{"formula": "1T-TaS2", "sg": "P-3m1", "case": "Sn atom occupying a Ta lattice site (SnTa), 1 out of 18", "xc": "optB88-vdW", "remark": "doubtful: the cells may differ in a second way, such as a distortion that only some of them made, so their differences needn't come from the stated change", "DOS within ~0.4 eV of EF [states/eV per atom]": 0.441}
{"formula": "SrMnSi", "case": "(100) thin film, ca. 10 Å thick, in the ordered crystal's own setting, outermost Sr sites occupied by Ca", "xc": "HSE06", "DOS within ~0.2 eV of EF [states/eV per atom]": 0.336, "spin polarisation near the Fermi level [%]": -4.95, "maximum local spin moment [μ_B]": 3.551}
{"formula": "(100)-oriented BaRuIrAs2 surface", "sg": "I-4m2", "case": "d_slab = 4.1 Å", "xc": "HISS", "E_vac − EF [eV]": 4.43}
{"formula": "Ag2CdP2S6", "case": "neutral P-on-S antisite in a sheet, 33-atom cell", "xc": "r²SCAN", "remark": "doubtful", "ionization energy [eV]": 5.91}
{"formula": "NbSiSe", "sg": "P4/nmm", "xc": "MGGAC", "DOS within ~0.4 eV of EF [states/eV per atom]": 0.359}
{"formula": "SnSiGe2C4", "sg": "I212121", "xc": "PBEsol", "cell volume per atom [Å3/atom]": 12.4}
{"formula": "ZnGa3Al12", "sg": "P4/mmm", "case": "Cd atom occupying an Al lattice site (CdAl) (site 3 of 5), 1 out of 24", "xc": "PBEsol", "ΔE_sub [eV]": 0.43}
{"formula": "Sn3GeSi9C", "sg": "Cm", "xc": "PBEsol", "bulk modulus B0 [GPa]": 79}
{"formula": "(11-20)-oriented LaZnSi surface", "sg": "P63/mmc", "case": "d_slab = 4.2 Å", "xc": "HSE12s", "E_vac − EF [eV]": 3.15}
{"formula": "(101)-oriented Ti4SiBi2 surface", "sg": "I4/mcm", "case": "d_slab = 8.9 Å", "xc": "r²SCAN", "surface formation energy [J m-2]": 1.46}
{"formula": "TiTa3W2N6", "sg": "P3m1", "xc": "HSE06", "maximum local spin moment [μ_B]": 0.334}
{"formula": "FePd2O6", "sg": "P-31m", "case": "2D sheet, 2-layer-thick film", "xc": "r²SCAN+rVV10", "remark": "doubtful", "cleavage energy [J m-2]": 0.47}